## (101)-oriented alpha-cristobalite SiO2 with 4.9 Q3 Si-OH surface sites per nm², band of the C-C stretch of CH3 bonded to C (mixed with the C-C stretch of CH bonded to two C and Ru; the higher in wavenumber of 2 such; one mode per cell) at the reacting site after the step O-H* + Ru(EtCp)(dmpd) → O-Ru(dmpd)* + EtCpH (dmpd = 2,4-dimethylpentadienyl), supercell cross-section 1.6 nm²
rev-vdW-DF2 results
remark: not checked against measurements; the product may have lower forms
IIR per cell (E ⊥ surface): 1.0 km/mol